Calculated properties

1. monoclinic Ga₂O₃, complex formed by a gallium-site vacancy and a germanium substitutional on gallium (VGa–GeGa), charge -1, spin 1/2, on the Ga site with 4 O at a mean 1.84 Å and the Ga site with 4 O at a mean 1.84 Å, about Cs symmetry, nucleus: O with 3 Ga at 1.84 to 1.96 Å, 2.47 Å from the atom with the most spin: HSE06 (remark: this charge is never the stable one) ¹⁷O principal hyperfine coupling constant (smallest in magnitude) -1.81 MHz, intermediate-magnitude principal value of the ¹⁷O hyperfine tensor -1.88 MHz, ¹⁷O A-tensor eigenvalue of largest magnitude -27.2 MHz, A_iso^core(¹⁷O) 6.58 MHz